DFT results

When ThNH(0001) surface in R-3m, no. 166 is calculated with r2SCAN+rVV10, the surface energy is 0.66 J/m².